DFT results

## L12 PdPt3, (111) surface, 6.9 Å thick layer
DFT (PBEsol) results
work function φ: 5.76 eV

## YSc3InN5 (I4mm, tetragonal), (110) surface, 9.2 Å thick layer
PET-OMat-S+D3(BJ) (machine-learned potential) results
E_surf: 1.37 J m-2

## HfZrCl8 (P2)
PET-OMat-S+D3(BJ) (machine-learned potential) results
heat of formation: -2.13 eV atom⁻¹

## NdOI (P4/nmm, tetragonal), sheet, 1 monolayer
r²SCAN+D3(BJ) results
valence band maximum below the vacuum level: 6.51 eV

## B2NP (R3m)
HSEsol results
calculated minimum direct energy gap: 2.273 eV

## Ga2NAs (Pmn2_1, orthorhombic), (100) surface, 7.1 Å thick layer
r²SCAN+rVV10 results
valence band maximum below the vacuum level: 5.50 eV

## ordered YSc0.5Ga0.5N2 (C2/m, monoclinic)
DFT (PBE) results
CBM effective mass: 0.29 m_e

## ordered GeS0.5Te0.5 (Cm, monoclinic), (010) surface, 8.1 Å thick layer
DFT (PBE) results
calculated VBM–CBM gap: 0.95 eV

## Al6P5N (P31m, trigonal), neutral vacant P site (site 2 of 2), cell size N_atoms = 36
PBE+D3(BJ) results
calculated energy of the lowest unoccupied state relative to the highest occupied state: 0.000 eV

## Ru2PSb (Pmn21)
DFT (PBEsol) results
DOS near EF (about ±0.4 eV): 0.593 states/eV per atom

## Ti2MoSi6 (C222, orthorhombic), (001) surface, 13.0 Å thick layer
DFT (PBEsol) results
E_surf: 2.19 J m-2

## HfZrTiN3 (Imm2), neutral Hf vacancy, 30-atom cell
r²SCAN+SOC results
DOS near EF (about ±0.4 eV): 0.263 states/eV per atom

## TaW2SnSe3S5 (P3m1, trigonal), neutral vacant Se site (next to 3 W), 48-atom supercell, elemental reference states
PBE+D3(BJ) results
ΔEf: 3.31 eV

## YVO4 (I41/amd), neutral V-on-Y antisite, 36-atom cell
DFT (PBEsol) results
total magnetic moment per cell: 2 Bohr magnetons

## fcc titanium, (110) surface, 12.9 Å thick layer
DFT (r2SCAN) results
DOS near EF (about ±0.2 eV): 1.389 states/eV per atom

## tantalum(III) nitride, (10-10) film, ~8 Å thick, outermost Ta replaced by W
revPBE results
work function φ: 4.12 eV

## ordered Ta0.5Nb0.5Cr2 (P6_3mc, hexagonal)
WC results
remark: doubtful: it includes the strain energy of another functional's geometry
mixing energy relative to TaCr2 and NbCr2 in the P63/mmc structure: 0.006 meV per atom

## HfZrO4 (P21)
HSE06@PBE results
calculated VBM–CBM gap: 5.64 eV

## tetragonal gamma-lithium metaaluminate, (001) surface, 7.8 Å thick layer
DFT (PBEsol) results
E_surf: 1.74 J m-2

## B1 magnesium monosulfide, (001) surface, 7.8 Å thick layer
DFT (r2SCAN) results
EA: 2.36 eV

## Si5Ge11 (Pm)
SevenNet-l3i5 (machine-learned potential) results
heat of formation: 0.02 eV atom⁻¹

## Mo2CoS4 (C2/m), (001) surface, 5.4 Å film
MACE-MPA-0 (machine-learned potential) results
E_surf: 1.44 J m-2

## wurtzite ZnO (P63mc)
PBEsol0 results
calculated largest spacing between adjacent energy levels near the Fermi level: 3.096 eV
calculated energy of the lowest unoccupied state relative to the highest occupied state: 3.096 eV
experiment: band gap 3.2 eV (bulk)

## VCrCl6 (R3, rhombohedral)
MACE-MPA-0 (machine-learned potential) results
remark: doubtful: it includes the strain energy of another functional's geometry
heat of formation: -1.30 eV atom⁻¹